{"formula": "gaseous InF2(OCH3)", "xc": "RPBE//r²SCAN+rVV10", "remark": "only r2SCAN+rVV10 has a lab check's verdict", "energy change on forming the dimer from two monomers, per dimer [eV]": -1.66}
{"formula": "gaseous Al(OCH3)3", "xc": "r²SCAN+rVV10", "energy change on forming the dimer from two monomers, per dimer [eV]": -2.89}
{"formula": "gaseous GaF2(OCH3)", "xc": "HSE06-D3(BJ)//r²SCAN+rVV10", "remark": "only r2SCAN+rVV10 has a lab check's verdict", "energy change on forming the dimer from two monomers, per dimer [eV]": -2.39}